According to r2SCAN meta-GGA, ThCo3B2 [P6/mmm] (no spin) has a crystallographic density D_x of 10.54 g/cm³, a crystal binding energy relative to isolated atoms of 5.78 eV/atom and a Fermi-level density of states of 0.323 per eV per atom.

According to r2SCAN meta-GGA, the (331) surface of Cu2TiAl [Fm-3m] has a surface formation energy of 2.06 J m-2.

At the r2SCAN+rVV10 level, trigonal Rb2Tl4O7 [#162] shows a magnetic moment of 0.00 Bohr magnetons per atom.

According to Boltzmann equation in r2SCAN+U, monoclinic Ag2CuFeO4 [#10] has a wave-like tunneling fraction of the lattice thermal conductivity at room temperature from the Boltzmann transport equation with r2SCAN+U of 1.05 % and an average phonon linewidth-to-frequency ratio at room temperature from the Boltzmann transport equation with r2SCAN+U of 1.27 %.

At the r2SCAN+rVV10 level, orthorhombic ordered Ba0.5Sr0.5Sm2O4 [#26] shows a formation energy from the elements of -3.55 eV/atom.

According to r2SCAN meta-GGA, monoclinic Ca3RhC4 [#12] has a square root of the Fermi-surface average of v_F² of 4.40 10⁵ m/s, a plasma energy along the a direction of 2.22 eV, a plasma energy along the b direction of 2.68 eV and a c-axis plasma frequency of 2.54 eV.

At the r2SCAN meta-GGA level, tetragonal ordered Cd0.8Zn0.2Te [#82] shows an average volume per atom of 33.7 Å^3/atom.

According to r2SCAN+rVV10, cubic La2Rh3Bi2 [#199] has a plasma energy along the a direction of 1.50 eV, a plasma energy along the b direction of 1.50 eV, a c-axis plasma frequency of 1.50 eV and a max. eigenvalue of the ω_p tensor of 1.50 eV.

At the r2SCAN meta-GGA level, rhombohedral Lu3Pd4 [#148] (wavelength: 633, thickness: 10) shows a b* color value (+ yellow, − blue) of 5, a chroma C* of 9, a solar absorptance of a flat surface of 39 %, a visible light transmittance of a film 10 nm thick of 41 %, a width of the energy window where the principal components of Re ε differ in sign of 0.00 eV and a polarization contrast in reflectance at 633 nm of 7 points.

According to r2SCAN meta-GGA, the TiP-type HfAs(10-11) surface has a surface formation energy of 1.36 J m-2.

According to r2SCAN+U, triclinic MgV13O18 [#1] has a largest atom-resolved magnetic moment of 1.96 μ_B, a volume magnetization μ_0M of 0.00 T and an energy change from FM to the most stable non-FM ordering of -126 meV per magnetic atom.

Measurements on Ag2SiS3 (monoclinic, P21/c) find a density of 4.3988 g/cm³ (calculated from X-ray cell). According to r2SCAN meta-GGA, monoclinic Ag2SiS3 [#9] has a crystallographic density D_x of 4.44 g/cm³, an energy relative to competing phases of 14 meV per atom and a crystal binding energy relative to isolated atoms of 3.67 eV/atom.

According to r2SCAN+rVV10, MgZrBi [P4/nmm] has a bulk modulus of 72 GPa.

According to r2SCAN meta-GGA, rhombohedral YMg2Cr3S8 [#166] has a bulk modulus of 78 GPa.

According to HSE06 hybrid DFT, trigonal ordered AgIn0.5Ga0.5O2 [#164] has a lattice thermal conductivity along the a axis at room temperature from the Boltzmann transport equation with HSE06 of 10.17 W/(m·K), a b-axis lattice thermal conductivity at room temperature (HSE06, phonon BTE) of 10.17 W/(m·K), a BTE-predicted c-direction phonon thermal conductivity κ_ph at room temperature in HSE06 of 16.74 W/(m·K), a cutoff MFP giving half of the total lattice thermal conductivity at room temperature by the BTE with the HSE06 hybrid functional of 40.2 nm, an isotopically pure mean κ_L at room temperature (HSE06, BTE) of 12.45 W/(m·K) and a fractional four-phonon scattering rate Γ_4/Γ_tot of heat-carrying phonons at room temperature from the HSE06 Boltzmann transport equation (BTE) of 13.4 %.

At the r2SCAN+rVV10 level, magnetoplumbite-type strontium hexagallate shows a G-modulus of 88 GPa and a Young modulus of 230 GPa.

At the r2SCAN meta-GGA level, Ca3Ga3Sn2O12 [Ia-3d] shows a formation energy from the elements of -2.36 eV/atom.

At the r2SCAN meta-GGA level, Zr4AlN2 [P63/mmc] (remark: the magnetic order is undecided) shows a largest atom-resolved magnetic moment of 0.11 μ_B, a spin polarization ratio at the Fermi energy (absolute value) of 2 % and an energy change from FM to the most stable non-FM ordering of 3 meV per magnetic atom.

At the r2SCAN meta-GGA level, rhombohedral HgGaSbTe [#160] shows a bulk modulus of 46 GPa.

According to r2SCAN meta-GGA, Heusler Pd2MnSb [#225] has a ratio of the two largest principal plasma energies (smaller/larger) of 1, a solar absorptance of a flat surface of 45 %, a visible light transmittance of a film 10 nm thick of 29 %, a plasmonic figure of merit −ε′/ε″ at 633 nm of 0.00, a reflectivity R(λ = 633 nm) of 44 % and a polarization contrast in reflectance at 633 nm of 0 points.

According to r2SCAN meta-GGA, the (100) surface of CaCrO4 [I41/amd] (no spin) has a VBM depth below vacuum of 7.71 eV.

At the HSE06 hybrid DFT level, monoclinic Cd3SeS2 [#9] shows a computed smallest direct band-gap energy E_g,dir of 1.85 eV.

At the r2SCANh level, rhombohedral In6WO12 [#148] (remark: without LO-TO splitting) shows a maximum zone-center phonon frequency (no LO-TO splitting) of 838 cm-1.

At the r2SCAN meta-GGA level, tetragonal In2GaAs3 [#119] shows a magnetic moment of 0.00 Bohr magnetons per atom.